When (CH3)3CNH2 adsorbed on Rh(111) with a precoverage of 3.0 CH2CHCH2 nm⁻² (periodic surface cell of 1.01 square nanometres) is calculated with r2SCAN+rVV10//rev-vdW-DF2 (remark: the same calculation in rev-vdW-DF2 missed its lab check on clean surfaces; the layer rearranges into a higher form than its reference, and a lower one may exist; the slab's lower magnetic state isn't used), the energy of adsorption (negative = exothermic) is -0.96 eV and the ΔΔE_ads vs. clean surface (positive = weaker binding) is 0.71 eV.

We ran rev-vdW-DF2//r2SCAN+rVV10 on SiMe3(NMe2) adsorbed on hydroxylated tetragonal SrTiO3(001), SrO-ended, with 3.3 OH that bridge two Sr and 3.3 lattice OH per nm² (coverage 0.83 per nm², intact) (remark: not checked against measurements; the real surface's reconstruction is left out; the surface is metastable, as it has a lower form; a bond of the surface opens) and found that its adsorption energy, defined as E(adsorbate/surface) − E(surface) − E(free adsorbate) is -0.66 eV.

We ran rev-vdW-DF2 on Ru(C6H6)(chd) adsorbed on Al-terminated RuAl(100) precovered with 1.9 CH3CH(CH2)CH3 per nm² (1.61 nm² cell, chd: 1,3-cyclohexadiene) (remark: this method missed its lab check on clean surfaces) and found that its energy of adsorption (negative = exothermic) is -0.78 eV.

We ran rev-vdW-DF2//r2SCAN+rVV10 on MeOH adsorbed on fluorinated bixbyite Y2O3(111), with 9.3 F per nm² (adsorbed as the whole molecule, 0.52 per square nanometre) (remark: not checked against measurements; one of several forms of this termination) and found that its adsorption energy, defined as E(adsorbate/surface) − E(surface) − E(free adsorbate) is -0.85 eV.

We ran optB88-vdW//rev-vdW-DF2 on atomic Cl adsorbed on Si-terminated tetragonal MoSi2(112) precovered with 14.5 F per nm² (1.24 nm² cell) (remark: the same calculation in rev-vdW-DF2 missed its lab check on clean surfaces; the surface itself rearranges; the layer rearranges into a higher form than its reference, and a lower one may exist; the layer has a lower arrangement that the search missed; may include a further rebuilding of the surface) and found that its energy of adsorption (negative = exothermic) is -3.07 eV and its ΔΔE_ads vs. clean surface (positive = weaker binding) is 0.70 eV.

We ran r2SCAN+rVV10 on Sn(NMe2)4 adsorbed on Si(111), with one Cl on each top Si atom (coverage 0.87 per nm², intact) (remark: not checked against measurements) and found that its adsorption energy, defined as E(adsorbate/surface) − E(surface) − E(free adsorbate) is -0.59 eV.

We ran rev-vdW-DF2 on IrF6(ads) on B-precovered Ir(111) with an B areal density of 21.3 × 10^14 cm⁻² (periodic surface cell of 1.03 square nanometres) (remark: this method missed its lab check on clean surfaces; the surface itself rearranges; an adsorbed state may be short-lived; the search may have missed a lower arrangement of the layer) and found that its energy of adsorption (negative = exothermic) is -4.87 eV and its ΔΔE_ads vs. clean surface (positive = weaker binding) is -2.54 eV.

When CH4 adsorbed on an α-cristobalite SiO2(101) slab carrying 4.9 Si-H per nm² (adsorbed as the whole molecule, 0.61 per square nanometre) is calculated with ωB97M-V//r2SCAN+rVV10 (remark: not checked against measurements), the adsorption energy, defined as E(adsorbate/surface) − E(surface) − E(free adsorbate) is -0.15 eV.

When octafluorocyclobutane adsorbed on fluorinated rutile TiO2(110), with 5.2 terminal F and 5.2 bridging F per nm² (adsorbed as the whole molecule, 0.87 per square nanometre) is calculated with HSE06-D3//r2SCAN+rVV10 (remark: not checked against measurements; depends on the slab's thickness; the surface is metastable, as it has a lower form), the adsorption energy, defined as E(adsorbate/surface) − E(surface) − E(free adsorbate) is -0.33 eV.

We ran ωB97M-V//r2SCAN+rVV10 on SiMe3Cl adsorbed on 4H-SiC(000-1), with one H on each top C atom (coverage 1.02 per nm², intact) (remark: not checked against measurements) and found that its adsorption energy, defined as E(adsorbate/surface) − E(surface) − E(free adsorbate) is -0.44 eV.

We ran r2SCAN+rVV10//rev-vdW-DF2 on HCOOH adsorbed on Mo(110) with a precoverage of 1.8 CH2CHCHCH2 nm⁻² (periodic surface cell of 1.12 square nanometres) (remark: the same calculation in rev-vdW-DF2 missed its lab check on clean surfaces; the layer has a lower arrangement that the search missed) and found that its energy of adsorption (negative = exothermic) is -1.86 eV and its ΔΔE_ads vs. clean surface (positive = weaker binding) is 0.07 eV.

We ran rev-vdW-DF2 on the CoCl2/CoAl(110) adsorption system (Al/Co-terminated, 5.5 C2H5/nm² preadsorbed) (periodic surface cell of 0.91 square nanometres) (remark: this method missed its lab check on clean surfaces; the layer rearranges into a higher form than its reference, and a lower one may exist; the search may have missed a lower arrangement of the layer) and found that its energy of adsorption (negative = exothermic) is -1.86 eV.

We ran optB88-vdW//rev-vdW-DF2 on CH3CH2I adsorbed on Ru(0001) precovered with 9.8 O per nm² (1.02 nm² cell) (remark: the same calculation in rev-vdW-DF2 missed its lab check on clean surfaces) and found that its energy of adsorption (negative = exothermic) is -1.31 eV and its ΔΔE_ads vs. clean surface (positive = weaker binding) is 0.09 eV.

When TiF3 on the Si/Ti-terminated C54 TiSi2(131) surface (a < b < c setting) is calculated with RPBE//rev-vdW-DF2 (remark: the same calculation in rev-vdW-DF2 missed its lab check), the energy of adsorption (negative = exothermic) is -3.05 eV and the formation energy E_f with respect to solid titanium and gaseous HF and H2 is -6.42 eV.

When the AlH(CH3)2 adsorbate on a NiAl(110) slab with Al/Ni termination and 3.7 preadsorbed C5H5 per nm² (periodic surface cell of 1.64 square nanometres) is calculated with rev-vdW-DF2 (remark: this method missed its lab check on clean surfaces; the layer rearranges into a higher form than its reference, and a lower one may exist), the energy of adsorption (negative = exothermic) is -1.30 eV.

We ran ωB97M-V//r2SCAN+rVV10 on SiMe3(NMe2) adsorbed on GaN(10-10), with one OH on each top Ga and one H on each top N (adsorbed as the whole molecule, 1.01 per square nanometre) (remark: not checked against measurements) and found that its adsorption energy, defined as E(adsorbate/surface) − E(surface) − E(free adsorbate) is -0.80 eV.

We ran RPBE-D3//r2SCAN+rVV10 on SiHMe3 adsorbed on hydroxylated β-Ga2O3(010), with 5.8 terminal OH and 5.8 bridging OH per nm² (adsorbed as the whole molecule, 0.73 per square nanometre) (remark: not checked against measurements) and found that its adsorption energy, defined as E(adsorbate/surface) − E(surface) − E(free adsorbate) is -0.58 eV.

We ran r2SCAN+rVV10//rev-vdW-DF2 on Si3H8 adsorbed on I-precovered (5.9 nm⁻²) Si-terminated Mo3Si(110) (periodic surface cell of 1.35 square nanometres) (remark: the same calculation in rev-vdW-DF2 missed its lab check on clean surfaces; it may split as it lands) and found that its energy of adsorption (negative = exothermic) is -0.39 eV.

When SiMe3(NMe2) adsorbed on bare diamond(100), with symmetric dimers (2×1) (adsorbed as the whole molecule, 0.99 per square nanometre) is calculated with RPBE-D3//r2SCAN+rVV10 (remark: the same calculation in r2SCAN+rVV10 missed its lab check; at best metastable, as a reacted form is lower in r2SCAN+rVV10), the adsorption energy, defined as E(adsorbate/surface) − E(surface) − E(free adsorbate) is -0.43 eV.

We ran HSE06-D3//r2SCAN+rVV10 on Si(OEt)4 adsorbed on fluorinated bixbyite In2O3(111), with 3.4 bridging F per nm² (adsorbed as the whole molecule, 0.56 per square nanometre) (remark: not checked against measurements; a bond of the surface opens) and found that its adsorption energy, defined as E(adsorbate/surface) − E(surface) − E(free adsorbate) is -2.17 eV.

When the CH2CH2CH2CH2CH2 ring adsorbed on Si/Ti-terminated Ti5Si3(0001) is calculated with RPBE//rev-vdW-DF2 (remark: the same calculation in rev-vdW-DF2 missed its lab check; the program warned about an electronic state), the energy of adsorption (negative = exothermic) is 0.58 eV and the formation energy relative to CH4(g) and H2(g) is 4.68 eV.

We ran rev-vdW-DF2 on CuCl on the Al-terminated CuAl2(001) slab (θ phase, initial Cu adatom density 5.5 per nm²) (periodic surface cell of 1.46 square nanometres) (remark: this method missed its lab check on clean surfaces; an adsorbed state may be short-lived; the layer has a lower arrangement that the search missed) and found that its energy of adsorption (negative = exothermic) is -3.65 eV.

We ran RPBE//rev-vdW-DF2 on the SiH3Cl/NiSi(111) adsorption system (Ni/Si-terminated, 8.6 CO/nm² preadsorbed) (periodic surface cell of 1.16 square nanometres) (remark: the same calculation in rev-vdW-DF2 missed its lab check on clean surfaces; the surface itself rearranges) and found that its energy of adsorption (negative = exothermic) is 0.39 eV and its ΔΔE_ads vs. clean surface (positive = weaker binding) is 0.21 eV.

When SiH2I2 adsorbed on Si-terminated CoSi2(111) precovered with 0.7 iPr-dad per nm² (1.49 nm² cell, iPr-dad: 1,4-diisopropyl-1,4-diazabutadiene) is calculated with r2SCAN+rVV10//rev-vdW-DF2 (remark: the same calculation in rev-vdW-DF2 missed its lab check on clean surfaces), the energy of adsorption (negative = exothermic) is -0.66 eV.

When WOCl4 adsorbed on Si-terminated tetragonal WSi2(112) precovered with 5.6 I per nm² (1.24 nm² cell) is calculated with rev-vdW-DF2 (remark: this method missed its lab check on clean surfaces; the surface itself rearranges; the layer rearranges into a higher form than its reference, and a lower one may exist; the layer has a lower arrangement that the search missed; may include a further rebuilding of the surface), the energy of adsorption (negative = exothermic) is -0.72 eV.

When ZnEt2 adsorbed on GaAs(100)-(2×2), ending in As dimers with one H each (adsorbed as the whole molecule, 0.78 per square nanometre) is calculated with RPBE-D3//r2SCAN+rVV10 (remark: not checked against measurements), the adsorption energy, defined as E(adsorbate/surface) − E(surface) − E(free adsorbate) is -0.72 eV.

When Si2H6/CoSi(100) (Co/Si termination, acac precoverage 2.6 × 10¹⁴ cm⁻²) (1.56 nm² cell, acac: acetylacetonate) is calculated with r2SCAN+rVV10//rev-vdW-DF2 (remark: the same calculation in rev-vdW-DF2 missed its lab check on clean surfaces; the surface itself rearranges; the layer rearranges into a higher form than its reference, and a lower one may exist; it may split as it lands; the slab's lower magnetic state isn't used), the energy of adsorption (negative = exothermic) is -0.70 eV.

When Al(C2H5)3 adsorbed on the Cl-precovered (5.9 nm⁻²), Al/Rh-terminated RhAl(110) surface (periodic surface cell of 1.01 square nanometres) is calculated with RPBE//rev-vdW-DF2 (remark: the same calculation in rev-vdW-DF2 missed its lab check on clean surfaces; the layer rearranges into a higher form than its reference, and a lower one may exist; it may split as it lands), the energy of adsorption (negative = exothermic) is 0.75 eV.

We ran r2SCAN+rVV10 on AlEt3 adsorbed on bare β-Si3N4(0001) (coverage 0.67 per nm², intact) (remark: not checked against measurements; counts from the monomer, though the vapour can be largely dimers; the surface is metastable, as it has a lower form; at best metastable, as a reacted form is lower in r2SCAN+rVV10) and found that its adsorption energy, defined as E(adsorbate/surface) − E(surface) − E(free adsorbate) is -4.34 eV.

We ran RPBE-D3//r2SCAN+rVV10 on InMe3 adsorbed on bare amorphous Al2O3 (coverage 0.90 per nm², intact) (remark: not checked against measurements; partly dissociated, with a bond stretched by over 18%; one small patch, and a learned potential made the glass; at best metastable, as a reacted form is lower in r2SCAN+rVV10) and found that its adsorption energy, defined as E(adsorbate/surface) − E(surface) − E(free adsorbate) is -1.52 eV.

We ran RPBE//rev-vdW-DF2 on SiHCl3 on Ru/Si-terminated CsCl-type RuSi(110) precovered with 7.2 Cl atoms per square nanometre (periodic surface cell of 0.97 square nanometres) (remark: the same calculation in rev-vdW-DF2 missed its lab check on clean surfaces) and found that its energy of adsorption (negative = exothermic) is 0.25 eV.

When Hf(NEtMe)4 adsorbed on hydroxylated wurtzite ZnO(0001), with 5.6 bridging OH per nm² (adsorbed as the whole molecule, 0.69 per square nanometre) is calculated with rev-vdW-DF2//r2SCAN+rVV10 (remark: not checked against measurements; the slab has an unscreened polarization field; a bond of the surface opens), the adsorption energy, defined as E(adsorbate/surface) − E(surface) − E(free adsorbate) is -2.27 eV.